HSE06 predicts that VAg₂ (Immm, no. 71) (remark: not the ground state; doubtful) has a volume of 15.7 Å³ per atom. r2SCAN gives Y₂V₂O₇ (Fd3̄m, no. 227) (at p = 4.5 GPa) a volume of 11.1 Å³ per atom.